Q: What does HISS give for Ba3SrTa2O9 (P-3m1) (+2.4% biaxial strain in the (10-10) plane) (remark: without LO-TO splitting)?
A: The top zone-centre optical mode is 857 cm⁻¹.

Task: estimate the HISS result for Cu2 In1 (Cmcm, no. 63) (remark: without LO-TO splitting).
Answer: top zone-centre optical mode 204 cm⁻¹

Q: What does DFT (PBEsol) give for Ge1 Sn1 Sr2 Zn2 (P-6m2, no. 187) (remark: without LO-TO splitting)?
A: The top zone-centre optical mode is 217 cm⁻¹.

Task: estimate the SevenNet-0 (machine-learned potential) result for Mo2 Ti3 (R-3m, no. 166) (remark: without LO-TO splitting).
Answer: top zone-centre optical mode 176 cm⁻¹

Task: estimate the DFT (PBEsol) result for Nb4 W1 (I4/m, no. 87) (biaxially strained by +0.75% in the (001) plane) (remark: without LO-TO splitting).
Answer: top zone-centre optical mode 224 cm⁻¹

Task: estimate the DFT (r2SCAN) result for Al1 N2 Sc1 (Cm, no. 8) (in the ScGaN2 lattice) (remark: without LO-TO splitting).
Answer: top zone-centre optical mode 710 cm⁻¹

Task: estimate the MACE-MPA-0 (machine-learned potential) result for LaNiAl4Ge2 (R-3m) (+1% biaxial strain in the (0001) plane) (remark: without LO-TO splitting).
Answer: top zone-centre optical mode 287 cm⁻¹

Q: What does r2SCAN+D3(BJ) give for 1T-VTe2 (P-3m1) (-1.5% biaxial strain in the (0001) plane) (remark: without LO-TO splitting)?
A: The top zone-centre optical mode is 271 cm⁻¹.